Calculated properties

Ti₄Cu₂O [F4̄3m] by MACE-MPA-0 (machine-learned potential) → E_form -0.80 eV atom⁻¹